wolframite-type TaScO4 / r²SCAN with independent particles and HSE06's gap, at 589 nm / optical constant n at 589 nm: 2.12
CuBa3Li2As3 (P-6m2), gap: HSE06, wavelength: 589, thickness: 500 / PBE with independent particles and HSE06's gap, at 589 nm / optical constant n at 589 nm: 4.12 / 589 nm birefringence: 0.274